DFT-r2SCAN gives α-Ga2O3 (R-3c) with Ta on 3.12% of the Ga sites (1.3×10²¹ cm⁻³) (periodic array of neutral dopants, at the undoped r2SCAN lattice, site symmetry 1, no spin-orbit coupling) (remark: not checked against measurements; another form is close in energy, and other methods may prefer it) an average energy of the next-to-lowest majority-spin Ta d band within the conduction band, from the valence band edge of 4.92 eV, a second-lowest majority-spin Ta d conduction-band level bottom above the VBM of 4.91 eV, a maximum energy of the second-lowest majority-spin Ta d level within the conduction band above the VBM of 4.93 eV, a tantalum (Ta) d level filling, second-lowest majority-spin level in the conduction band of 0.0 % and a Ta weight of the second-lowest majority-spin Ta d level in the CB of 70 %.